DFT results

| Formula | Symmetry | Case | Theory | Result |
|---|---|---|---|---|
| CoCu₆Al₃ | P3m1 | lithium incorporated on the copper sublattice (site 5 of 6), 4.17% Li-doped | PBEsol+DMFT | maximum PM-phase persistent d-shell moment 0.485 Bohr magnetons; largest instantaneous d-shell magnetic moment 1.480 Bohr magnetons |
| KCrC₄H₄O₁₀ | C2/m | neutral chromium self-interstitial, 40-site supercell | PBEsol+DMFT | maximum PM-phase persistent d-shell moment 3.563 Bohr magnetons; largest instantaneous d-shell magnetic moment 3.686 Bohr magnetons |
| TaMoO4 | I41md | (100) surface, 3.4 Å film | PBEsol+DMFT | maximum PM-phase persistent d-shell moment 1.946 Bohr magnetons; largest instantaneous d-shell magnetic moment 2.438 Bohr magnetons |
| NiTa2O6 | P42/mnm | V substituting for Ta, 1 in 8 | PBEsol+DMFT | maximum PM-phase persistent d-shell moment 1.852 Bohr magnetons; largest instantaneous d-shell magnetic moment 1.896 Bohr magnetons |
| TiTaIn2 | P4/mmm | (110) surface, 4.1 Å film | PBEsol+DMFT | maximum PM-phase persistent d-shell moment 0.793 Bohr magnetons; largest instantaneous d-shell magnetic moment 1.786 Bohr magnetons; m*/m_band 1.999 |
| Co₄NiAl₃ | Cmmm | - | PBEsol+DMFT | maximum PM-phase persistent d-shell moment 0.258 Bohr magnetons; largest instantaneous d-shell magnetic moment 1.369 Bohr magnetons; m*/m_band 1.665 |
| PbSe2 | I4/mcm | Ti substituting for Pb, 1 in 8 | PBEsol+DMFT | maximum PM-phase persistent d-shell moment 1.710 Bohr magnetons; largest instantaneous d-shell magnetic moment 2.109 Bohr magnetons |
| Ni₃Al₂AgCu₉ | Cm | - | PBEsol+DMFT | maximum PM-phase persistent d-shell moment 0.123 Bohr magnetons; largest instantaneous d-shell magnetic moment 0.977 Bohr magnetons; m*/m_band 1.321 |
| (010)-oriented LiVF₄ surface | Cmmm | slab thickness = 10.0 Å | PBEsol+DMFT | maximum PM-phase persistent d-shell moment 1.968 Bohr magnetons; largest instantaneous d-shell magnetic moment 2.085 Bohr magnetons |
| SrRuCoO₆ | P312 | neutral fluorine at an interstitial site, 27-site supercell | PBEsol+DMFT | maximum PM-phase persistent d-shell moment 0.745 Bohr magnetons; largest instantaneous d-shell magnetic moment 1.804 Bohr magnetons |
| Ti₂BN | Cmcm | - | PBEsol+DMFT | maximum PM-phase persistent d-shell moment 0.089 Bohr magnetons; largest instantaneous d-shell magnetic moment 1.550 Bohr magnetons |
| (010)-oriented LaCrOSe₂ surface | C2/m | slab thickness = 5.8 Å | PBEsol+DMFT | maximum PM-phase persistent d-shell moment 4.135 Bohr magnetons; largest instantaneous d-shell magnetic moment 4.235 Bohr magnetons |